First-principles data

We ran LAK on r²SCAN geometries on an O atom (bonded to 3 In; 2.92 Å from the defect) at an O vacancy holding one H (charge +1; as H on metal; the missing O was bonded to 4 In; nearest metals In at 2.0 Å, In at 2.5 Å, In at 2.6 Å, In at 3.0 Å and In at 3.7 Å) in In2O3 in the amorphous phase (remark: such values missed their lab check; a learned potential made the glass) and found that its oxygen-17 quadrupolar coupling C_Q is 5.20 MHz.
When complex of one Si atom on an Ti site and one Ti vacancy in Ti5Si3 (P6_3/mcm, #193) is calculated with r2SCAN (remark: not checked against measurements; a lower path may exist; uses lower magnetic states in which it wasn't relaxed), the migration volume along c is -1.1 Å³, the effective attempt frequency from the Vineyard formula, c direction is 59 THz and the magnitude of the imaginary frequency at the saddle point along c is 3.2 THz.
When an isolated system of one neutral neon atom and one neutral iodine atom (minimum-energy electronic state among those found) is calculated with scalar-relativistic r²SCAN, the energy of the HOMO with the atoms 1.1 Å apart is -3.86 eV, the energy of the HOMO with the atoms 1.2 Å apart is -3.84 eV, the energy of the HOMO with the atoms 1.3 Å apart is -3.86 eV, the energy of the HOMO with the atoms 1.4 Å apart is -3.95 eV, the energy of the HOMO with the atoms 1.5 Å apart is -4.17 eV and the energy of the HOMO with the atoms 1.6 Å apart is -4.53 eV.
We ran CCSD(T)//ωB97X-D3(BJ) on the gas-phase ligand exchange ReCl5 + AlH3 → ReHCl4 + AlH2Cl (remark: not checked against measurements; strong spin-orbit coupling is left out) and found that its 298 K reaction enthalpy is -104.0 kJ/mol.
When a vacuum-separated Hf0.5Zr0.5O2 (001) slab containing 4 cation planes and constructed from the non-centrosymmetric orthorhombic structure (space group Pca2_1) (polar along c, Hf and Zr ordered in alternate layers, positive face carrying 1 extra OH⁻ and negative face 1 extra H⁺ per 26 Å²) is calculated with PBEsol on r²SCAN+rVV10 geometries (remark: not checked against measurements; rough, as the bare film leaves this phase), the total-energy change per pair of compensating surface charges, relative to the bare film, with H2O consumed (negative if favored) is -0.909 eV.
When substitutional Ta on the Ti site at the 180° domain wall lying in the (100) plane of tetragonal BaTiO3 (a and b locked to those of SrTiO3, defect with q = +1 at (0.5, 0.5, 0.5) (non-polar parent cell, fractional), A_wall = 65 Å² per defect, flat-wall switching path) is calculated with r²SCAN on r²SCAN+rVV10 geometries (remark: not checked against measurements), the E_b of the pristine domain wall (same wall area) is 0.312 eV.
We ran HSE06-D3(BJ)//r²SCAN+rVV10 on a neutral N atom on Si's site in (2×1) phase of H-capped Si(001) (calculated in a cell of 2.36 square nanometers) (remark: r2SCAN+rVV10 missed its lab check; includes a rearrangement of the surface; its electronic state is in doubt) and found that its segregation energy from the ninth atomic layer to the top atomic layer (negative if favourable) is -0.81 eV.
When the point defect As_i in beta-Si3N4 (P6_3/m, #176) (Δμ_i = 0 for all elements, relative to the elemental phases) is calculated with r²SCAN with HSE06 band edges (remark: a lower state may be missing; not checked against measurements), the defect formation energy E^f for a mid-gap Fermi level is 6.31 eV and the defect charge state q (E_F at midgap) is 0.00 e.
When an O atom (bonded to 1 In and 2 Ga; 2.27 Å from the defect) at an O vacancy holding one H (charge +1; as H on metal; the missing O was bonded to 3 Ga; nearest metals Ga at 2.0 Å, Ga at 2.2 Å, Ga at 2.7 Å, Ga at 3.0 Å and Ga at 3.3 Å) in amorphous indium-gallium oxide (1:5 In:Ga) is calculated with LAK on r²SCAN geometries (remark: such values missed their lab check; a learned potential made the glass; includes a lasting rearrangement of the glass), the oxygen-17 quadrupolar coupling C_Q is 5.76 MHz.
We ran a collision-limit estimate on PBE0-D3(BJ) with Lindemann falloff on the gas-phase reaction MoOI4 → MoOI3 + I (remark: not checked against measurements) and found that its log k upper limit (base 10, k in s⁻¹) at 300 °C and 100 Pa N2 is 5.0.
We ran LDA on the perovskite polymorph of LaScO3 (coherently strained (110) film, biaxial ε_∥ = 0%, P-1 symmetry, referred to pseudocubic axes with b ≥ a) (remark: the same calculation in PBEsol on the r2SCAN+rVV10 structure missed its lab check) and found that its ion-clamped dielectric constant in the a direction is 5.00, its b-axis optical permittivity is 5.16 and its high-frequency relative permittivity parallel to the c axis is 5.16.
When solid BF3 (molecular crystal, space group P-1, 8 formula units per primitive cell) is calculated with PBE0-D4//rev-vdW-DF2 (remark: the same calculation in rev-vdW-DF2 missed its lab check on differences between like compounds; melting and decomposition are ignored), the log10 of the vapor pressure in Pa at -200 °C is -5.8, the log10 of the vapor pressure in Pa at -150 °C is 1.9, the log10 of the vapor pressure in Pa at -100 °C is 5.0, the log10 of the vapor pressure in Pa at 25 °C is 8.1 and the sublimation temperature at 1 Torr vapor pressure is 126 K.
We ran B3LYP-D4/C-PCM on the second transition state in the aqueous cleavage of the Si-O bond of Si(OH)3-OH by F⁻ with NH4⁺ (3 further explicit waters, etchant at 1 mol/L, its parts already together, associative path; at this point: Si-O breaks and H transfer) and found that its internuclear distance of the scissile Si–O bond to the leaving group is 2.414 Å and its abs(ν_imag) is 34 cm⁻¹.
We ran r²SCAN + SOC + Boltzmann transport with a constant mean free path on BiIn (P4/nmm, #129) (after r2SCAN structural relaxation) (remark: the same calculation in r2SCAN missed its lab check; without dispersion, so weakly bound layers or chains may lie too far apart; the mean Hall coefficient's sign depends on the scattering that is assumed) and found that its weak-field ordinary Hall coefficient at 295 K with the magnetic field along the a axis is 117 ×10⁻¹⁰ m³/C, its normal Hall coefficient at 295 K in a weak magnetic field parallel to c (negative for n-type conduction) is 25.7 ×10⁻¹⁰ m³/C and its ordinary Hall effect (OHE) coefficient averaged over orientations at 295 K (weak field, negative for electrons) is 86.9 ×10⁻¹⁰ m³/C.
When the gas-phase ion-pair formation e⁻ + MoF5(NHMe) → MoF4(NHMe)⁺ + F⁻ + e⁻ is calculated with PBE0-D3(BJ)//ωB97X-D3(BJ) (remark: not checked against measurements), the 0 K thermochemical threshold energy is 9.03 eV.
We ran r²SCAN+rVV10 on a t-HfO2 (112) slab in vacuum (P42/nmc, 8 cation layers) (hkl in the 3.6 × 3.6 × 5.2 Å cell setting, 5 H2O/36 Å² adsorbed on each face) (remark: not checked against measurements) and found that its bulk energy of the parent phase with respect to monoclinic P21/c bulk is 127.8 meV per cation.
We ran ωB97M-V//ωB97X-D3(BJ) on the gas-phase dissociative electron attachment e⁻ + GaMe2(vinyl) → GaMe2 + C2H3⁻ (remark: not checked against measurements) and found that its 0 K thermochemical threshold energy is 2.91 eV.
When rutile-structured TiO2 with 2 aluminum substituted for titanium and 1 missing oxygen atom per 16 formula units (lowest arrangement found, (110) film at -1% biaxial strain, space group Fmm2, the ideal rutile cell's axes a ≤ b) is calculated with PBEsol on r²SCAN+rVV10 geometries (remark: not checked against measurements; the rutile cell can't hold a distortion that may lower it; for one orientation of the dopants), the a-axis Born effective charge averaged over the Al atoms is 3.90 e, the average Born dynamical charge of Al along b is 3.90 e, the avg. Al Born effective charge (BEC, cc component) is 3.45 e, the a-axis Born effective charge averaged over the Ti atoms is 5.45 e, the average Born dynamical charge of Ti along b is 5.45 e and the avg. Ti Born effective charge (BEC, cc component) is 7.06 e.
We ran transition-state theory on r²SCAN+rVV10 on the etch step H2O2(g) → H2O (near the surface, with no covalent bond to it) + O (on a further Si and a further Si), with the surface's Si-Si parted (the first reaction of H2O2 near the Si-Ge back bond of (*Ge)2(*SiH)SiH; Ge in place of two of the site's Si neighbours) on Si(100)-(2×1), with one H on each dimer atom (1.18 nm² cell) (remark: this method missed its lab check on barriers; another bond may react more easily) and found that its log10 r (r in s⁻¹ per free site) from the gas phase at 1 Torr, 25 °C is -5.7, its log10 r (r in s⁻¹ per free site) from the gas phase at 1 Torr, 250 °C is -2.4, its log10 r (r in s⁻¹ per free site) from the gas phase at 1 Torr, 600 °C is -0.4, its log10 of the surface reaction rate constant in s⁻¹ at 25 °C, from the adsorbed state is 0.1, its log10 of the surface reaction rate constant in s⁻¹ at 250 °C, from the adsorbed state is 5.0 and its log10 of the surface reaction rate constant in s⁻¹ at 600 °C, from the adsorbed state is 7.7.
We ran r²SCAN+rVV10 on the reaction Hf* + 4 F* → Hf vacancy + HfF4(g) at a top Hf atom (originally bonded to 6 F) on amorphous HfOF2 (1.39 nm² cell) (remark: not checked against measurements; one site of one small amorphous model) and found that its energy to desorb the etch product is 2.95 eV.
We ran ωB97X-D3(BJ) on gaseous VMe2⁺ (quintet, rearranged, cation of: dimethylvanadium) and found that its zero-point vibrational energy (ZPVE) is 2.064 eV.
When interstitial W in alpha-Al2O3 (R-3c) (charge +1, spin 1/2, about Ci symmetry, nucleus: Al with 6 O at 1.83 to 2.01 Å, 2.86 Å from the atom with the most spin, mean of 2 alike) is calculated with PBEsol on HSE06 geometries (remark: the isotropic part lacks core polarization), the ²⁷Al isotropic hyperfine coupling constant is 12.1 MHz and the b(²⁷Al) = (A_∥ − A_iso)/2 is 0.58 MHz.
When an O atom (bonded to 3 In and 1 Ga at 2.05 to 2.19 Å) in amorphous In-Ga-Zn-O (In:Ga:Zn = 10:1:1) (defect-free, melt-quenched sample 3) is calculated with LAK on r²SCAN geometries (remark: such values missed their lab check; a learned potential made the glass), the oxygen-17 quadrupolar coupling C_Q is -1.16 MHz.
We ran harmonic transition-state theory on RPBE//rev-vdW-DF2 on SiCH3(ads) + H(ads) → CH4(ads) + Si(ads) on Si-terminated Mo3Si(110) and found that its log10 of the forward rate coefficient in s⁻¹ per surface site at 200 °C, for unit coverages of the reactants is -5.9, its log10 of the forward rate coefficient in s⁻¹ per surface site at 300 °C, for unit coverages of the reactants is -2.6, its log10 of the forward rate coefficient in s⁻¹ per surface site at 400 °C, for unit coverages of the reactants is -0.2 and its log10 of the reverse rate constant in s⁻¹ at 300 °C, per site at unit coverages is -6.4.